compound	system	theory	remark	Ru 3d5/2 BE shift from the substrate signal [eV]
clean (110) surface of RuAl	surface Ru atom (bonded to 6 Al and 4 Ru, and to O of the adsorbate; 0.1 Å above the adsorbate-free surface's top heavy atom) beside intact adsorbed SiMe3(OH), coverage = 1.00/nm2	PBEsol ΔSCF on r2SCAN+rVV10 geometries	its lab check passed, but had no case like this	0.12